Simulation summary

1. Co-Ni compound Co5Ni2 (C2/m), (001) facet, 5.4-Å-thick slab: HSE06 calculated band gap 0.00 eV
2. Sc3As2S, (10-10)-oriented film, ~10 Å slab cut parallel to {211} of the cubic parent structure, with Bi occupying the outermost Sc sites: PBEsol calculated band gap 0.00 eV
3. scheelite-type LuVO4 (I41/a): PBEsol calculated band gap 2.49 eV [measured: LuVO4 (I41/amd): band gap 3.8 eV (single crystal)]
4. Ni-In-Ga compound Ni2InGa2 (P-3m1): HSE06 calculated band gap 0.00 eV
5. HfZrS2Te2 (P2/m): r2SCAN+D3(BJ) calculated band gap 0.00 eV
6. Pd-Au-Ga compound Pd3Au3Ga2 (P-62m), (10-10) facet, 6.1-Å-thick slab: PBEsol calculated band gap 0.00 eV
7. NbVSb4 (Cm), (010) surface, 3.6 Å film: vdW-DF2 calculated band gap 0.00 eV
8. Fe-Co-Ni compound FeCoNi3 (I4mm), (100) facet, 3.7-Å-thick slab: HSE06 calculated band gap 0.00 eV
9. Co4P4Te3Se (Pc): PBEsol calculated band gap 0.24 eV
10. Ni2SnSb, (010) film, about 10 Å thick (on the ordered crystal's own axes), with Au for the outermost Sn: HISS calculated band gap 0.00 eV
11. CrRh2, (010) film, about 14 Å thick ({10-10} on the underlying hexagonal axes): HSE06 calculated band gap 0.00 eV
12. La10N2O4Se7S (Cm): PBEsol calculated band gap 1.35 eV
13. Cu2ZnSnS4 (Pmc21): PBEsol+D3 calculated band gap 0.00 eV
14. Ca2NiCuSn4 (Amm2), (010) surface, 8.7 Å film: HSE06 calculated band gap 0.00 eV
15. Y-Zn compound Y3Zn (Cmmm): SG4 calculated band gap 0.00 eV
16. In2Al6As6BiSb (Cm): OFR2 calculated band gap 0.24 eV